compound	space group	method	remark	magnetization M [Bohr magnetons per atom]
AgAlSnS4	No. 74	r2SCAN+rVV10	-	0.00
AgCl2	No. 12	r2SCAN+rVV10	-	0.00
AuTl2Bi	No. 63	r2SCAN+rVV10	-	0.00
Zr10Sn3Bi3	No. 189	DFT (r2SCAN)	-	0.00
Mn5Fe3	No. 65	DFT (r2SCAN)	-	1.10
MgHfB4	No. 191	DFT (r2SCAN)	-	0.00
LuNi5	No. 191	DFT (r2SCAN)	-	0.33
Ti3Pt	No. 223	r2SCAN+rVV10	the magnetic order is undecided	0.12
MgAg2	No. 63	DFT (r2SCAN)	-	0.00
YNi3ZnAl	P-62m	DFT (r2SCAN)	-	0.00
MgRh6As4	No. 187	DFT (r2SCAN)	-	0.00
ZrTiIr	I4mm	DFT (r2SCAN)	-	0.00
Ba4BiInO8	No. 12	hybrid DFT (HSE06)	-	0.00
Ac3Pt8Au	No. 160	DFT (r2SCAN)	-	0.00
NaV3(SO4)2(OH)6	R-3m	r2SCAN+U	the magnetic order is undecided	0.23
Sn4Se4Br	P-3m1	r2SCAN+rVV10	-	0.00